Calculated properties

formula	system	theory	remark	result
(100)-oriented Si0.5Ge0.5 with a 2×1 surface whose dimer atoms each carry one Cl	etch step (*Ge)2(*GeCl)SiCl + HCl(g) → (*Ge)(*GeCl)SiCl2 + *GeH (HCl breaking the Si-Ge back bond), fourfold-coordinated Si, initially 2.04 Å from Cl and 2.38/2.39/2.46 Å from its Ge neighbors, 2.38 Å bond dissociates, 1.22 nm² simulation cell	rev-vdW-DF2//r2SCAN+rVV10	not checked against measurements; one random arrangement of the alloy	adsorption energy ΔE_ads of the unreacted species (more negative = more strongly bound) -0.16 eV; energy change on forming the product from the separated reactants 0.29 eV; reaction energy from separated reactants to product at the most favorable site found 0.05 eV
hydrogen-covered (000-1) face of 4H-SiC with bilayer-high surface steps	reaction SiH2(g) + H* → SiH3* (insertion in a surface bond) at a surface Si atom at a step's edge, 2.62 nm² surface cell	HSE06-D3(BJ)//r2SCAN+rVV10	not checked against measurements; a structure isn't fully relaxed	E_ads of the unreacted molecule (negative = bound) -1.28 eV; E(product) − E(separated reactants) -2.69 eV